Computed values

r2SCAN + Boltzmann transport with a constant relaxation time gives Al2Ca3Si2 [Immm] (r2SCAN-optimized geometry with lattice parameters a < b < c) (remark: this method missed its lab check on Hall coefficients for a constant mean free path; a component's sign depends on the scattering that is assumed; so anisotropic that a polycrystal's value can lie far from the mean) an ordinary Hall effect (OHE) coefficient in a weak a-axis magnetic field at 295 K (negative for electrons) of 3.40 ×10⁻¹⁰ m³/C, an ordinary R_H (B ∥ b, B → 0, 295 K) of -0.860 ×10⁻¹⁰ m³/C, an ordinary part of the weak-field Hall coefficient at 295 K for H//c (R_H < 0 if electron-like) of 4.67 ×10⁻¹⁰ m³/C and an ordinary R_H at 295 K (low-field limit, directional average, negative if electron-like) of 2.40 ×10⁻¹⁰ m³/C.
PBEsol + Boltzmann transport with a constant mean free path predicts that LiTi3S6 [P-3m1] (r2SCAN structure) (remark: the same calculation in r2SCAN missed its lab check; without dispersion, so weakly bound layers or chains may lie too far apart; so anisotropic that a polycrystal's value can lie far from the mean; numerically unsure, as it hardly conducts in one direction) has an ordinary Hall effect (OHE) coefficient in a weak a-axis magnetic field at 295 K (negative for electrons) of -7.81 ×10⁻¹⁰ m³/C, an ordinary part of the weak-field Hall coefficient at 295 K for H//c (R_H < 0 if electron-like) of -8.59 ×10⁻¹⁰ m³/C and an ordinary R_H at 295 K (low-field limit, directional average, negative if electron-like) of -8.07 ×10⁻¹⁰ m³/C.
r2SCAN + Boltzmann transport with a constant mean free path gives AlHf2 [I4/mcm] (cell and coordinates from the r²SCAN meta-GGA) (remark: this method missed its lab check; so anisotropic that a polycrystal's value can lie far from the mean) an ordinary Hall effect (OHE) coefficient in a weak a-axis magnetic field at 295 K (negative for electrons) of 0.251 ×10⁻¹⁰ m³/C, an ordinary part of the weak-field Hall coefficient at 295 K for H//c (R_H < 0 if electron-like) of 5.44 ×10⁻¹⁰ m³/C and an ordinary R_H at 295 K (low-field limit, directional average, negative if electron-like) of 1.98 ×10⁻¹⁰ m³/C.
r2SCAN+SOC + Boltzmann transport with a constant relaxation time predicts that CuAl2-type In2Ag (cell and coordinates from the r²SCAN meta-GGA) (remark: the same calculation in r2SCAN missed its lab check on Hall coefficients for a constant mean free path; the mean Hall coefficient's sign depends on the scattering that is assumed) has an ordinary Hall effect (OHE) coefficient in a weak a-axis magnetic field at 295 K (negative for electrons) of -0.475 ×10⁻¹⁰ m³/C, an ordinary part of the weak-field Hall coefficient at 295 K for H//c (R_H < 0 if electron-like) of -1.23 ×10⁻¹⁰ m³/C and an ordinary R_H at 295 K (low-field limit, directional average, negative if electron-like) of -0.726 ×10⁻¹⁰ m³/C.
r2SCAN + Boltzmann transport with a constant mean free path predicts that hexagonal tantalum diboride (cell and coordinates from the r²SCAN meta-GGA) (remark: this method missed its lab check) has an ordinary Hall effect (OHE) coefficient in a weak a-axis magnetic field at 295 K (negative for electrons) of -1.28 ×10⁻¹⁰ m³/C, an ordinary part of the weak-field Hall coefficient at 295 K for H//c (R_H < 0 if electron-like) of -0.828 ×10⁻¹⁰ m³/C and an ordinary R_H at 295 K (low-field limit, directional average, negative if electron-like) of -1.13 ×10⁻¹⁰ m³/C.
r2SCAN + Boltzmann transport with a constant relaxation time gives IrYSi3 [I4mm] (cell and coordinates from the r²SCAN meta-GGA) (remark: this method missed its lab check on Hall coefficients for a constant mean free path) an ordinary Hall effect (OHE) coefficient in a weak a-axis magnetic field at 295 K (negative for electrons) of 0.817 ×10⁻¹⁰ m³/C, an ordinary part of the weak-field Hall coefficient at 295 K for H//c (R_H < 0 if electron-like) of 1.89 ×10⁻¹⁰ m³/C and an ordinary R_H at 295 K (low-field limit, directional average, negative if electron-like) of 1.18 ×10⁻¹⁰ m³/C.
LAK + Boltzmann transport with a constant relaxation time gives NiHfP [Pnma] (r²SCAN geometry, b < a < c setting) (remark: the same calculation in r2SCAN missed its lab check on Hall coefficients for a constant mean free path; a component's sign depends on the scattering that is assumed) an ordinary Hall effect (OHE) coefficient in a weak a-axis magnetic field at 295 K (negative for electrons) of 3.03 ×10⁻¹⁰ m³/C, an ordinary R_H (B ∥ b, B → 0, 295 K) of -0.061 ×10⁻¹⁰ m³/C, an ordinary part of the weak-field Hall coefficient at 295 K for H//c (R_H < 0 if electron-like) of 5.76 ×10⁻¹⁰ m³/C and an ordinary R_H at 295 K (low-field limit, directional average, negative if electron-like) of 2.91 ×10⁻¹⁰ m³/C.
r2SCAN + Boltzmann transport with a constant mean free path predicts that PtBaP [P213] (cell and coordinates from the r²SCAN meta-GGA) (remark: this method missed its lab check; the mean Hall coefficient's sign depends on the scattering that is assumed) has a low-field ordinary Hall constant at 295 K (positive if hole-like) of 21.6 ×10⁻¹⁰ m³/C.